Simulation summary

A-La<sub>2</sub>O<sub>3</sub>, Cu atom occupying a La lattice site, charge +2, spin 1, about C1 symmetry, nucleus: O with 3 La at 2.28 to 2.36 Å, 3.23 Å from the atom with the most spin by PBEsol on HSE06 geometries (remark: a lower, rearranged state exists) -> isotropic ¹⁷O hyperfine coupling a -3.46 MHz, axial ¹⁷O hyperfine coupling b (A∥ = a + 2b) -7.77 MHz, quadrupole coupling eQVzz/h of ¹⁷O -2.55 MHz, net spin on the atom (in its Voronoi cell) 0.141 electrons
monoclinic ZrO2 [P21/c], Ge on Zr's site next to Si on Zr's site, charge -1, spin 1/2, about C1 symmetry, nucleus: O with 1 Ge at 1.85 Å and 2 Zr at 2.07 to 2.17 Å, 1.85 Å from the atom with the most spin by PBEsol on HSE06 geometries (remark: this charge is never the stable one) -> isotropic ¹⁷O hyperfine coupling a -45.9 MHz, axial ¹⁷O hyperfine coupling b (A∥ = a + 2b) -13.8 MHz, quadrupole coupling eQVzz/h of ¹⁷O -3.51 MHz, net spin on the atom (in its Voronoi cell) 0.086 electrons
corundum (Al<sub>2</sub>O<sub>3</sub>), defect pair of a La atom occupying an Al lattice site and a Ga atom occupying an Al lattice site, charge -1, spin 1/2, about C1 symmetry, nucleus: O with 2 Al at 1.79 to 1.90 Å, 1 Ga at 2.12 Å and 1 La at 2.13 Å, 2.12 Å from the atom with the most spin by PBEsol on HSE06 geometries (remark: this charge is never the stable one) -> isotropic ¹⁷O hyperfine coupling a -38.4 MHz, axial ¹⁷O hyperfine coupling b (A∥ = a + 2b) -6.33 MHz, quadrupole coupling eQVzz/h of ¹⁷O 3.70 MHz, net spin on the atom (in its Voronoi cell) 0.046 electrons
cubic Y<sub>2</sub>O<sub>3</sub>, defect pair of a Hf atom occupying an Y lattice site and a F atom occupying an O lattice site, charge -2, spin 1, on the Y site with 6 O at a mean 2.28 Å, about C1 symmetry, nucleus: O with 4 Y at 2.21 to 2.32 Å, 2.23 Å from the atom with the most spin by r2SCAN on HSE06 geometries (remark: in a test radical the isotropic part was over 25% off the all-electron value) -> isotropic ¹⁷O hyperfine coupling a -9.38 MHz, axial ¹⁷O hyperfine coupling b (A∥ = a + 2b) -2.06 MHz
monoclinic HfO2 [P21/c], vanadium (V, which isn't a vacancy) on Hf's site, charge -2, spin 3/2, about C1 symmetry, nucleus: O with 3 Hf at 2.07 to 2.12 Å, 2.67 Å from the atom with the most spin by r2SCAN on HSE06 geometries (remark: in a test radical the isotropic part was over 25% off the all-electron value) -> isotropic ¹⁷O hyperfine coupling a -8.14 MHz, axial ¹⁷O hyperfine coupling b (A∥ = a + 2b) -1.14 MHz
beta-Ga<sub>2</sub>O<sub>3</sub>, Se atom occupying an O lattice site, charge +1, spin 1/2, on the O site with 3 Ga at a mean 1.91 Å, about C1 symmetry, nucleus: O with 3 Ga at 1.85 to 1.93 Å, 3.26 Å from the atom with the most spin by HSE06 (remark: this charge is never the stable one) -> isotropic ¹⁷O hyperfine coupling a -16.1 MHz, axial ¹⁷O hyperfine coupling b (A∥ = a + 2b) -5.36 MHz, quadrupole coupling eQVzz/h of ¹⁷O 6.89 MHz, field-gradient asymmetry η 0.15, net spin on the atom (in its Voronoi cell) 0.035 electrons, net s spin on the atom (in its PAW sphere) 0.002 electrons
MgO, Hg atom occupying a Mg lattice site, charge -1, spin 1/2, about Oh symmetry, nucleus: O with 6 Mg at 2.10 to 2.11 Å, 3.64 Å from the atom with the most spin, mean of 8 alike by HSE06 -> isotropic ¹⁷O hyperfine coupling a -6.44 MHz, axial ¹⁷O hyperfine coupling b (A∥ = a + 2b) -0.29 MHz, quadrupole coupling eQVzz/h of ¹⁷O -0.02 MHz, net spin on the atom (in its Voronoi cell) 0.002 electrons, net s spin on the atom (in its PAW sphere) 0.001 electrons
rutile TiO<sub>2</sub> [P4<sub>2</sub>/mnm, #136], Ru atom occupying a Ti lattice site, charge 0, spin 1, about D2h symmetry, nucleus: O with 2 Ti at 1.91 to 1.97 Å and 1 Ru at 2.00 Å, 2.0 Å from the atom with the most spin, mean of 4 alike by r2SCAN on HSE06 geometries (remark: in a test radical the isotropic part was over 25% off the all-electron value) -> isotropic ¹⁷O hyperfine coupling a -3.70 MHz, axial ¹⁷O hyperfine coupling b (A∥ = a + 2b) -4.85 MHz